rMS-RPBEl gives a Pt-on-Ni substitution (PtNi) in Nb₃Ni (Pm3̄n, #223) (1 out of 8) (remark: doubtful: it includes the strain energy of another functional's geometry) a substitutional energy of -1.55 eV.
MACE-MPA-0 (machine-learned potential) gives Hf₂NiZnN (P4/nmm, #129) a cell volume per atom of 13.9 Å^3/atom.
PET-MAD-S 1.6 (machine-learned potential) predicts that V₄Al₅Ga (P1̄, #2) has a Voigt–Reuss–Hill shear modulus of 88.04 GPa, an isotropic Young's modulus in the Voigt–Reuss–Hill (VRH) scheme of 216.0 GPa, a highest Γ-point phonon frequency of the simulation cell of 398.7 cm^-1, a ΔH_mix relative to V₂Al₃ (C2/m) and V₂Ga₃ (C2/m) of -4.493 meV atom⁻¹, a polycrystalline Poisson's ratio ν (Hill average) of 0.227 and a v_L (polycrystal) of 7.278 km s⁻¹.
SevenNet-l3i5+D3(BJ) (machine-learned potential) predicts that a Hf-on-Sc substitution (HfSc) (site 3 of 3) in Sc₅AlN₆ (P3̄m1, #164) (1 out of 20) has a substitutional energy of -0.41 eV.
LAK gives Pb8S3Se4Te (P4/mmm) a theoretical max. energy gap near E_F of 0.581 eV and a theoretical energy separation between the highest filled and lowest empty states of 0.581 eV.
v2-sregTM predicts that an ultrathin sheet of Zr₃NbS₈ (R3̄m, #166) (1-layer) has an E_vac − E_F of 5.46 eV.
DFT (PBEsol) predicts that the (110) surface of Ta4NbW (P4/mmm) (4.6 Å film) has a surface energy γ of 2.72 J/m^2.
SG4 predicts that the LiMgCl₂Br (001) surface (P2₁/m, #11) (9.0 Å thick film) has an electron affinity of 2.87 eV.
r²SCAN+D3(BJ) predicts that Bi substituting for Se (site 2 of 4) in TaMo4S6Se4 (Cm) (1 in 8) has a substitutional energy of 2.17 eV.
PET-OMat-S (machine-learned potential) gives a Na-on-Pd substitution (NaPd) in cubic PdSe₂ (1 out of 8) a substitutional energy of -0.77 eV.
DFT-LDA gives a neutral I vacancy (next to 4 Na and 2 Rb) in RbNa4I5 (C2/m) (30-atom cell, from the pure elements) (remark: doubtful: it includes the strain energy of another functional's geometry) an energy of formation of 4.08 eV.
DFT (PBEsol) predicts that Ta3W3Mo (R3m) has an E_f of -0.08 eV/atom.